Computed values

According to optB88-vdW//rev-vdW-DF2, the reaction of adsorbed RhCl(CO)2 with adsorbed BH2 to form adsorbed Rh(CO)2 and BH2Cl on Rh(100) (remark: this method puts whole depositions too far uphill) has a reaction energy at infinite separation of the adsorbed species of 0.51 eV. According to rev-vdW-DF2//r2SCAN+rVV10, the etch step *OH + *OH → *O + H2O(g) (H2O forming from OH and a neighbouring OH; once the site has reacted with 2 HCl) on adsorbate-free IrO2(110) (cell area 1.20 nm²) (remark: not checked against measurements; its electronic state is in doubt; the initial surface may have a lower form) has a ΔEr for forming the adsorbed products, before they desorb of 1.34 eV. At the RPBE//rev-vdW-DF2 level, Cl loss from SiCl4* to give SiCl3* and Cl* on the Si-terminated (111) facet of NiSi2 already carrying 13.0 Si adatoms per nm² (A = 1.15 nm²) (remark: not checked against measurements; the surface itself rearranges) shows a reaction energy at infinite separation of the adsorbed species of -0.99 eV. According to rev-vdW-DF2, breakdown of Ti(CH2)Cl3 already adsorbed on Si/Ti-terminated Ti5Si3(0001) into TiCl3* and CH2* (remark: this method puts whole depositions too far uphill; the program warned about an electronic state) has a reaction energy at infinite separation of the adsorbed species of -1.33 eV. According to rev-vdW-DF2, the reaction OCHCH2CO* → OCCH2CO* + H* on Ir(100) (remark: not checked against measurements) has a reaction energy at infinite separation of the adsorbed species of -0.53 eV. At the r2SCAN+rVV10 level, the reaction Si-CH3 + HBr → Si-Br + CH4 of one molecule with one Si-CH3 bond in amorphous carbon-doped silicon oxide (SiCOH) with a methyl/Si molar ratio of one third (represented by Si30C10O55H30) (mean value for 3 representative bonds) (remark: this method missed its lab check on reaction energies; the glass is a bond-switching model) shows an energy of reaction (referenced to the free gas and pristine glass, with the byproduct desorbed to the gas phase, negative when favorable) of -0.92 eV. According to r2SCAN+rVV10//rev-vdW-DF2, WO2(ads) → WO(ads) + O(ads) on tetragonal WSi2(112) (Si termination, Si precoverage 16.9 nm⁻²) (A = 1.24 nm²) (remark: this method puts whole depositions too far uphill; the surface itself rearranges; an adsorbed state may be short-lived; the layer rearranges into a lower form than its reference; the layer has a lower arrangement that the search missed) has a reaction energy at infinite separation of the adsorbed species of -1.14 eV. According to optB88-vdW//rev-vdW-DF2, I atom transfer from adsorbed SiBr3I to the Si-terminated Mo5Si3(110) surface, leaving SiBr3* (remark: not checked against measurements) has a reaction energy at infinite separation of the adsorbed species of -1.88 eV. At the r2SCAN+rVV10 level, the etch step *PtF5 + *F → PtF6(g) (the Pt is an adatom, and takes F from the terrace) on Pt(111) with 3.7 F per nm² on its terrace (1.07 nm² cell) (remark: not checked against measurements) shows a reaction energy to the adsorbed product in its lowest form found of 0.16 eV. According to r2SCAN+rVV10, the reaction CH3* + H* → CH4(g) (recombinative desorption) at the two atoms of one dimer (Ge-CH3 and Sn-H) on H-terminated Ge(001)-(2×1) except at the reaction site (surface supercell of 2.56 nm²) (remark: not checked against measurements; the surface rearranged as it relaxed) has a ΔE to the non-interacting products (reaction energy) of 0.67 eV, a reaction energy, final state = products on the surface before desorption of 0.49 eV and an energy needed to release the adsorbed product into the gas phase of 0.18 eV. At the r2SCAN+rVV10//rev-vdW-DF2 level, the reaction Al(dmap)Cl* → Al(dmap)* + Cl* on Al/Cu-terminated η2-CuAl(001) (axes b < c < a) (dmap: 1-dimethylamino-2-propoxide) (remark: this method puts whole depositions too far uphill) shows a reaction energy at infinite separation of the adsorbed species of 0.14 eV. According to optB88-vdW//rev-vdW-DF2, HCHO* → HCO* + H* on acac-precovered Ru(0001) (2.5 acac/nm²) (1.59 nm² cell, acac: acetylacetonate) (remark: not checked against measurements; an adsorbed state may be short-lived) has a reaction energy at infinite separation of the adsorbed species of -0.55 eV. At the RPBE//rev-vdW-DF2 level, the reaction ZrCp2Cl2* + AlI2* → ZrCp2Cl* + AlClI2* on Al-terminated D023-ZrAl3(110) (remark: this method puts whole depositions too far uphill) shows a reaction energy at infinite separation of the adsorbed species of -0.12 eV. According to PBE0-D3(BJ) on r2SCAN+rVV10 geometries, the reaction Si-O + H2 → Si-H + H-O of one molecule with one Si-O bond in amorphous MgSiO3 (at one 1.62 Å bond picked for a low product, with the attacked Si bonded to 4 O, and the leaving O to 1 Si and 2 Mg at angles of 91° and 170° to the bond) (remark: the same calculation in r2SCAN+rVV10 missed its lab check on reaction energies; a learned potential made the glass; other bonds change too; the search is unsure in glasses with a metal) has a ΔE_rxn (vs. free molecule + empty glass, negative = favourable) of 0.28 eV. At the optB88-vdW//rev-vdW-DF2 level, the decomposition of SiHCH3* into SiCH3* and H* over the Mo/Si-terminated (110) facet of MoSi2 in its tetragonal phase (remark: not checked against measurements) shows a reaction energy at infinite separation of the adsorbed species of 0.12 eV. According to rev-vdW-DF2 on r2SCAN+rVV10 geometries, the reaction Si-O + H2 → Si-H + H-O of one molecule with one Si-O bond in densified amorphous SiO2 (mean over 3 typical bonds) (remark: the same calculation in r2SCAN+rVV10 missed its lab check on reaction energies; the glass is a bond-switching model) has a ΔE_rxn (vs. free molecule + empty glass, negative = favourable) of 1.80 eV. According to ωB97M-V//r2SCAN+rVV10, the ligand transfer F* + AlCl(CH3)2 → CH3* + AlFCl(CH3), which hands CH3 to a top Zr atom (originally bonded to 5 F and 3 O; already with 2 CH3 in place of as many F) on fluorinated monoclinic ZrO2(-111), with 18.0 F per nm² (1.33 nm² cell) (remark: not checked against measurements; a surface atom is also pulled from its site; the starting surface has a lower form; the surface is metastable, as it has a lower form) has a reaction energy from the separated reactants to the separated products of 1.37 eV, an energy of the adsorbed products relative to the separated reactants, before desorption of -0.96 eV and an energy of the desorbed gaseous product relative to its adsorbed state of 2.33 eV. At the r2SCAN+rVV10 level, the ligand transfer F* + B(CH3)3 → CH3* + BF(CH3)2, which hands CH3 to a top Al atom (originally bonded to 3 O and 3 F) on fluorinated α-Al2O3(0001) with 15.3 F/nm² (cell area 1.37 nm²) (remark: not checked against measurements; a surface atom is also pulled from its site; the product has a lower form) shows a reaction energy from the separated reactants to the separated products of 2.71 eV and an energy of the desorbed gaseous product relative to its adsorbed state of 0.65 eV. According to r2SCAN+rVV10//rev-vdW-DF2, Hf(CH3)2* + H* → Hf(CH3)* + CH4* on HfN(100) (Hf/N termination) (remark: this method puts whole depositions too far uphill) has a reaction energy at infinite separation of the adsorbed species of 1.31 eV. At the RPBE//r2SCAN+rVV10 level, the etch step (*N)2SiCl2 + HF(g) → (*N)SiCl2F + *NH (HF breaking the Si-N back bond; once the site has reacted with 1 HCl; the site also has a dative bond to *NH2) on (0001)-oriented β-Si3N4 capped with Cl and NH at respective areal densities of 6.0 and 6.0 per nm² (in-plane cell area of 1.50 nm²) (remark: not checked against measurements; includes the relief of any strain from the step before; other bonds change too) shows an energy change on forming the product from the separated reactants of -1.88 eV. According to r2SCAN+rVV10//rev-vdW-DF2, the reaction SiF* + H* → HF* + Si* on Si-terminated ZrSi2(021) (axes c < a < b) (remark: not checked against measurements) has a reaction energy at infinite separation of the adsorbed species of 1.78 eV. At the rev-vdW-DF2//r2SCAN+rVV10 level, the reaction CH3* + H* → CH4(g) (recombinative desorption) at two bonded surface atoms (Ga-CH3 and Sb-H) on otherwise clean GaSb(110) surface (surface supercell of 1.58 nm²) (remark: not checked against measurements) shows a ΔE to the non-interacting products (reaction energy) of -0.48 eV, a reaction energy, final state = products on the surface before desorption of -0.62 eV and an energy needed to release the adsorbed product into the gas phase of 0.14 eV. At the optB88-vdW//rev-vdW-DF2 level, the reaction AlH(CH3)2Cl* + TiCl3* → Ti(CH3)Cl3* + AlH(CH3)Cl* on Al-terminated Al3Ti(110) (remark: this method puts whole depositions too far uphill) shows a reaction energy at infinite separation of the adsorbed species of -0.45 eV. At the RPBE//rev-vdW-DF2 level, SiH3Cl(ads) → SiH2Cl(ads) + H(ads) on Si-terminated CoSi2(111), iPr-dad-precovered at 0.7 nm⁻² (1.49 nm² cell, iPr-dad: 1,4-diisopropyl-1,4-diazabutadiene) (remark: not checked against measurements) shows a reaction energy at infinite separation of the adsorbed species of -0.87 eV.